[r²SCAN] Ir2TiNa [Fm-3m]: total magnetic moment per atom = 0.0 μB/atom
[r²SCAN] VO2F (vanadium dioxide fluoride) [P1]: total magnetic moment per atom = 0.0 μB/atom
[r²SCAN] Ca5AsCl7 [R-3m]: total magnetic moment per atom = 0.0 μB/atom
[r²SCAN+rVV10] BiBr3 [R-3]: total magnetic moment per atom = 0.0 μB/atom
[PBEsol] Cd2BaLi3 [P6/mmm]: total magnetic moment per atom = 0.0 μB/atom
[r²SCAN+rVV10] PtCs2Cl4F [P4/mmm]: total magnetic moment per atom = 0.0 μB/atom
[r²SCAN+rVV10] PbGeO3 (lead metagermanate) [R-3]: total magnetic moment per atom = 0.0 μB/atom
[r²SCAN] Al2Ca3Si4 [P-3m1]: total magnetic moment per atom = 0.0 μB/atom
[r²SCAN] Ga21Cu8Ag9O36 [P-3m1] (remark: the magnetic order is undecided): total magnetic moment per atom = 0.0 μB/atom
[HSE06] SrCdSn2O6 [R3]: total magnetic moment per atom = 0.0 μB/atom
[r²SCAN] BeAs2O6 [P-31m]: total magnetic moment per atom = 0.0 μB/atom
[r²SCAN+rVV10] AlSBr [Pca21]: total magnetic moment per atom = 0.0 μB/atom
[r²SCAN] Zn2Hg3Ca2F10 [P-1]: total magnetic moment per atom = 0.0 μB/atom
[r²SCAN+rVV10] InLiCs2Cl6 [Fm-3m]: total magnetic moment per atom = 0.0 μB/atom
[HSE06+D3] HgIF [I212121]: total magnetic moment per atom = 0.0 μB/atom
[r²SCAN+rVV10] tetragonal pentatantalum trisilicide: total magnetic moment per atom = 0.0 μB/atom